DFT results

| compound | space group | case | functional | remark | result |
|---|---|---|---|---|---|
| Os2Al3 | I4/mmm | free-standing 3.09 nm thick (101) film, 51 atomic layers, both faces Al-terminated and cut 0.59 Å above the next Al layer, 300 K, current along [1-1-1] | RPBE on rescaled r2SCAN geometries | not checked against measurements; functionals differ widely on its moments | ballistic conductance per width 8.16 G₀/nm; ballistic conductance per cross-sectional area 0.202 ×10¹⁵ S/m²; ratio to the bulk's ballistic conductance per area 0.675; ratio to the bulk's conductivity (at the same constant relaxation time) 0.470; share of the ballistic conductance in the majority spin channel 49 % |
| niobium disilicide | #180 | substrate-free layer, 1.1 nm thick, parallel to the (0001) plane, 5 atomic layers, 300 K, current along [10-10] | RPBE on rescaled r2SCAN geometries | not checked against measurements | ballistic conductance per width 7.80 G₀/nm; ballistic conductance per cross-sectional area 0.546 ×10¹⁵ S/m²; ratio to the bulk's ballistic conductance per area 1.60; ratio to the bulk's conductivity (at the same constant relaxation time) 1.04 |
| zirconium disilicide | #63 | substrate-free layer, 4.71 nm thick, parallel to the (010) plane, 31 atomic layers, both faces Si-terminated and cut 2.14 Å above the next Zr layer, 300 K, current along [001] | r2SCAN | not checked against measurements | ballistic conductance per width (Fermi level shifted by -0.2 eV) 21.5 G₀/nm; ballistic conductance per width (Fermi level shifted by -0.1 eV) 22.5 G₀/nm; ballistic conductance per width (Fermi level shifted by +0.1 eV) 24.0 G₀/nm; ballistic conductance per width (Fermi level shifted by +0.2 eV) 26.1 G₀/nm |
| dinickel silicide | #62 | substrate-free layer, 1.05 nm thick, parallel to the (001) plane, 18 atomic layers, both faces Ni-terminated and cut 0.64 Å above the next Si layer, 300 K, current along [010] | r2SCAN | not checked against measurements | ballistic conductance per width 7.32 G₀/nm; ballistic conductance per cross-sectional area 0.539 ×10¹⁵ S/m²; ratio to the bulk's ballistic conductance per area 0.829; ratio to the bulk's conductivity (at the same constant relaxation time) 0.643 |